Computed values

When a surface Ga atom (bonded to 3 O, and to F of the adsorbate; 1.7 Å below the adsorbate-free surface's top heavy atom; one of 2 alike) beside reacted NF3 (split into NO (with O from the slab, on O), F (on In and Zn) and 2 × F (on Ga)) on bare a-InGaZnO₄ surface (coverage 0.86 per nm²) is calculated with PBEsol ΔSCF on r2SCAN+rVV10 geometries (remark: its lab check passed, but had no case like this; one small patch, and a learned potential made the glass; its calibration, in a metal, may not carry over; other products may be lower), the Ga 2p3/2 binding energy (referenced to the vacuum level of the adsorbate-free surface, calibrated to one measured line) is 1122.66 eV.